First-principles data

Task: estimate the r2SCAN+rVV10 result for Ca2LaBi5 [I4/mmm].
Answer: number of 5d electrons per lanthanum atom in filled states 2.1, number of 4f electrons per lanthanum atom in filled states 0.2, mean energy of the filled lanthanum 4f states measured from the Fermi level -1.13 eV, number of 6s electrons per bismuth atom in filled states 1.8, mean energy of the filled bismuth 6s states measured from the Fermi level -10.71 eV and number of 6p electrons per bismuth atom in filled states 3.6